DFT results

## wurtzite GaN in P63mc, Be on Ga's site next to F on N's site, charge -1, C1 but nearly Cs symmetry, local vibrational mode: the 4th highest of 4, in a phonon gap
r2SCAN results
share of the mode's kinetic energy (on the defect's F): 0.65
share of the mode's kinetic energy (on a Ga 1.98 Å from the defect's F): 0.08
share of the mode's kinetic energy (on the defect's Be): 0.03
share of the mode's kinetic energy (on an N 1.75 Å from the defect's Be, the higher in share of 2 such): 0.03
share of the mode's kinetic energy (on an N 1.75 Å from the defect's Be, the lower in share of 2 such): 0.02
angle of the motion from the c axis (for the defect's F): 61 degrees

## zincblende GaAs, silicon–magnesium complex (Si_Ga–Mg_Ga), charge 0, Cs symmetry, local vibrational mode: the 5th highest of 6, mainly a stretch of As-Mg
r2SCAN results
share of the mode's kinetic energy (on the defect's Mg): 0.74
share of the mode's kinetic energy (on an As 2.53 Å from the defect's Mg): 0.15
share of the mode's kinetic energy (on an As 2.52 Å from the defect's Mg, the higher in share of 2 such): 0.04
share of the mode's kinetic energy (on an As 2.52 Å from the defect's Mg, the lower in share of 2 such): 0.04
angle of the motion from a ⟨111⟩ direction (for the defect's Mg): 20 degrees

## zinc-blende InP in F-43m, Be on In's site next to Si on In's site, charge 0, Cs symmetry, local vibrational mode: the 10th highest of 12 found about its light atoms, in a phonon gap
r2SCAN results
remark: further local modes may be missing; the cell may be too small
share of the mode's kinetic energy (on a P 2.24 Å from the defect's Be): 0.29
share of the mode's kinetic energy (on a P 2.31 Å from the defect's Be): 0.24
share of the mode's kinetic energy (on the defect's Be): 0.11
share of the mode's kinetic energy (on a P 2.33 Å from the defect's Si): 0.10

## diamond-cubic Ge in Fd-3m, Si on Ge's site next to Si on Ge's site, at the measured lattice, charge 0, D3d symmetry, local vibrational mode: the 3rd highest of 3, shared by the defect's Si and Si, 2-fold degenerate
r2SCAN results
share of the mode's kinetic energy (on a Ge 2.42 Å from the defect's Si, the 3rd highest in share of 4 such): 0.04
share of the mode's kinetic energy (on a Ge 2.42 Å from the defect's Si, the 4th highest in share of 4 such): 0.04

## α-quartz GeO2 in P3121, Y on Ge's site next to interstitial H, charge 0, C1 symmetry, local vibrational mode: the 3rd highest of 4, mostly of atoms other than the defect's H, in a phonon gap
r2SCAN results
share of the mode's kinetic energy (on an O 0.98 Å from the defect's H): 0.72
share of the mode's kinetic energy (on a nearby Ge): 0.15
share of the mode's kinetic energy (on the defect's H): 0.08

## monoclinic ZrO2 in P21/c, Hf on Zr's site next to Si on Zr's site, charge -1, C1 symmetry, local vibrational mode: the 2nd highest of 2, mainly a stretch of O-Si
r2SCAN results
remark: may lie within the host's longitudinal optical band
share of the mode's kinetic energy (on an O 1.66 Å from the defect's Si): 0.66
share of the mode's kinetic energy (on the defect's Si): 0.21

## zincite (ZnO), lithium–copper complex (Li_i–Cu_Zn), charge 0, Cs symmetry, local vibrational mode: the 7th highest of 7, mainly a stretch of Zn-Li, in a phonon gap
r2SCAN results
share of the mode's kinetic energy (on a Zn 2.60 Å from the defect's Li): 0.04
share of the mode's kinetic energy (on an O 1.96 Å from the defect's Li): 0.02
share of the mode's kinetic energy (on an O 2.13 Å from the defect's Li): 0.02
angle of the motion from the c axis (for the defect's Li): 69 degrees

## HfO2 in Pca21, N on O's site next to Ta on Hf's site, charge 0, at a 4-fold site of O, C1 symmetry, local vibrational mode: the only one
r2SCAN results
remark: may lie within the host's longitudinal optical band
share of the mode's kinetic energy (on the defect's N): 0.55
share of the mode's kinetic energy (on an O 2.49 Å from the defect's N): 0.17
share of the mode's kinetic energy (on a nearby O): 0.07
share of the mode's kinetic energy (on an O 2.51 Å from the defect's N): 0.03
share of the mode's kinetic energy (on an O 2.61 Å from the defect's N): 0.02

## β-Ga2O3 in C2/m, Si on Ga's site next to Zn on Ga's site, charge 0, at a 4-fold site of Ga, C1 symmetry, local vibrational mode: the 3rd highest of 4, mainly a stretch of O-Si
r2SCAN results
remark: may lie within the host's longitudinal optical band
share of the mode's kinetic energy (on an O 1.66 Å from the defect's Si): 0.53
share of the mode's kinetic energy (on the defect's Si): 0.29
share of the mode's kinetic energy (on an O 1.62 Å from the defect's Si): 0.03
share of the mode's kinetic energy (on an O 1.67 Å from the defect's Si): 0.02

## cubic Y2O3 in Ia-3, N on O's site next to Si on Y's site, charge -2, C1 symmetry, local vibrational mode: the 2nd highest of 3, mainly a stretch of O-Si
r2SCAN results
share of the mode's kinetic energy (on an O 1.73 Å from the defect's Si): 0.58
share of the mode's kinetic energy (on the defect's Si): 0.28
angle of the motion from a ⟨100⟩ direction (for the defect's Si): 18 degrees